We ran DFT-PBEsol on the point defect Zr_{Co} in D019 Co3Mo (1 in 18) (remark: doubtful) and found that its net spin magnetization integrated over the cell is 1.011 μB.
We ran DFT-r2SCAN on the point defect Cl_{Te} in FeTiTe [F-43m, cubic] (1 in 16) and found that its net spin magnetization integrated over the cell is 1 μB and its maximum site-projected spin moment is 0.287 μB.
When a neutral O vacancy (next to 3 Cr and 2 Mg) in MgCr2O4 [Cmcm] (42-atom cell) is calculated with r2SCAN+rVV10 (remark: not the ground state), the net spin magnetization integrated over the cell is 36 μB and the maximum site-projected spin moment is 2.564 μB.
We ran DFT-HSE06 on the point defect Eu_{Y} in perovskite TiYO3 (1 in 8) and found that its net spin magnetization integrated over the cell is 14 μB and its maximum site-projected spin moment is 6.487 μB.